Computed values

| formula | case | theory | remark | result |
|---|---|---|---|---|
| hexagonal MoSe2 (2H, P63/mmc) with 12.5% Re occupancy of the Mo site (2.0×10²¹ Re atoms/cm³) | bulk layered crystal, periodic array of neutral dopants, at the undoped r2SCAN+rVV10 lattice, no spin-orbit coupling | TASK on r²SCAN+rVV10 geometries | not checked against measurements | computed host Eg without dopants 1.223 eV |
| β-Si3N4(0001) with 6.0 × 10¹⁴ cm⁻² OH and 6.0 × 10¹⁴ cm⁻² NH | Hf(NO3)4 adsorbed, 1.50 nm² cell | ωB97M-V//r²SCAN+rVV10 | not checked against measurements; includes a surface proton's move; the slab has a lower form | adsorption energy of the intact molecule, negative when bound -1.96 eV |
| amorphous In-Ga-Zn oxide (In:Ga:Zn = 3:1:2) | Zn atom (neighbours O at 1.93, 1.93, 2.05 and 2.15 Å; nearest metal In at 3.10 Å), defect-free, quenched sample 3 | LAK ΔSCF on r²SCAN geometries | not checked against measurements; a learned potential made the glass | XPS chemical shift ΔEb of the Zn 2p level relative to its mean in the defect-free film 0.15 eV |
| gas-phase reaction WCl5 + Si(NH2)4 → W(NHSi(NH2)3)Cl4 + HCl | second reactant: a molecular model of an amino group; surface modeled: silicon nitride | ωB97X-D3(BJ) | the new group bends back onto the metal, which a surface may not allow | molar reaction entropy ΔrS at T = 298 K and p = 1 bar -26.0 J/(mol K); ΔZPE of reaction -6.2 kJ/mol |